Simulation summary

At the DFT (PBE) level, MgZn4O5 (space group Cm) ((100)-plane biaxial strain: +2%, cell clamped out of plane) shows an electron effective mass of 0.18 m_e.